monoclinic In₃GaP₂As₂(010) surface in Cm, 4.2-Å-thick slab
functional: HSE06@PBE
calculated smallest direct gap: 2.452 eV

rhombohedral Cs₂HF(112̄0) surface in R3̄m, 6.5-Å-thick slab
functional: DFT (PBEsol)
electron affinity: 0.76 eV

trigonal Mo₂SSe₃ in P3̄m1, neutral S_Mo center (next to 3 S and 3 Se), relative to the pure elements, supercell of 36 atoms
functional: MACE-MPA-0+D3(BJ) (machine-learned potential)
formation energy: 4.96 eV

trigonal SiGe in P3m1, P_Si center (site 4 of 4), site fraction 1/16
functional: DFT-LDA
remark: doubtful
net spin moment of the cell: 0.001 μB
largest spin moment on one atom: 0.000 μB

Bi3SbSeTe5, neutral Te vacancy (site 5 of 5) in a sheet, 20-atom cell
functional: r2SCAN meta-GGA
remark: doubtful
electron affinity: 4.53 eV

orthorhombic VWGe₂Si₂ in Amm2, neutral vanadium-on-W antisite, 36-atom supercell
functional: r2SCAN+rVV10
density of states within about 0.4 eV of the Fermi level: 0.342 states/eV per atom

monoclinic BiGaO₃(001) surface in C2/m, 20.7-Å-thick slab
functional: DFT (PBE)
electron affinity: 3.18 eV

Na9Sb2P in Immm
functional: PET-MAD-S 1.6 (machine-learned potential)
transverse speed of sound in a polycrystal: 2.359 km/s
elastic Debye temperature: 268.4 K

Sc2BC2, (110) film, about 9 Å thick
functional: DFT (PBE)
density of states within about 0.2 eV of the Fermi level: 0.316 states/eV per atom

trigonal Sn₂GeSi(112̄0) surface in P3m1, H-terminated 6.4 Å slab
functional: DFT (PBE)
distance between the film's outermost nuclei other than H: 4.601 Å
shortest distance between two atoms other than H: 2.443 Å

tetragonal NiCuAl₂ in P4/mmm
functional: DFT-LDA
volume: 11.9 Å³ per atom

cubic indium sesquioxide, neutral V_In center (site 2 of 2), supercell size: 40 atoms, chemical potential limit: O-rich
functional: AM05
remark: doubtful: it includes the strain energy of another functional's geometry
formation energy: 5.08 eV

trigonal GaAlPSb in P3m1
functional: DFT (PBE)
elastic constant C44: 25.95 GPa
Poisson's ratio (Hill average): 0.258
Vickers hardness (empirical estimate): 4.847 GPa
longitudinal speed of sound in a polycrystal: 4.934 km/s
transverse speed of sound in a polycrystal: 2.818 km/s
elastic Debye temperature: 316.3 K

InGa₃S₄, isolated sheet
functional: SevenNet-0 (machine-learned potential)
energy of mixing from GaS and InS as such sheets: 10.59 meV/atom

hexagonal tungsten sulfoselenide (WSeS) in P6̄m2, Bi_S center (site 2 of 2), site fraction 1/12
functional: r2SCAN meta-GGA
remark: doubtful
net spin moment of the cell: 0.920 μB

tetragonal Fe₂CoNi(110) surface in P4/mmm, 8.1-Å-thick slab
functional: DFT-LDA
work function: 5.09 eV